Relaxed structures from a DFT study of the aqueous cleavage of the Si-H bond of SiH2(CH3)-H (a cluster model of hydrogen-rich SiC or SiCO) by HF; 3 further explicit waters

They can include metastable forms and fragments. Learned potentials proposed many of the starting structures.

The reactants' complex (1 C, 1 F, 13 H, 3 O and 1 Si atoms, singlet), relaxed in B3LYP-D4 in a continuum of water:
19
pbc="F F F"
C 1.081 -1.319 -0.822
Si 1.173 -1.991 0.919
H 2.364 -2.867 1.091
F -2.132 0.701 -1.638
O -0.029 1.807 1.319
O 0.183 2.269 -1.39
O -2.039 0.15 0.716
H 1.955 -0.685 -1.041
H 1.058 -2.143 -1.554
H 0.172 -0.713 -0.955
H 1.278 -0.892 1.917
H -0.033 -2.795 1.251
H -2.136 0.454 -0.646
H 0.74 1.316 1.648
H 0.175 2.009 0.373
H 0.939 1.821 -1.8
H -0.593 1.725 -1.636
H -2.844 0.41 1.191
H -1.31 0.745 1.058

The products' complex (1 C, 1 F, 13 H, 3 O and 1 Si atoms, singlet), relaxed in B3LYP-D4 in a continuum of water:
19
pbc="F F F"
C -1.101 0.489 -1.172
Si -1.813 0.609 0.527
H -1.7 -2.876 -0.036
F -0.874 -0.275 1.552
O 2.777 0.28 -0.417
O 1.308 -1.829 0.571
O 1.527 2.504 0.661
H -0.076 0.889 -1.195
H -1.086 -0.556 -1.519
H -1.72 1.079 -1.87
H -3.168 0.026 0.637
H -1.8 1.985 1.073
H 2.272 -0.505 -0.093
H 1.954 1.72 0.239
H 0.893 2.82 0.001
H 2.707 0.242 -1.383
H 1.777 -2.324 1.261
H -2.442 -2.876 0.131
H 0.564 -1.401 1.032
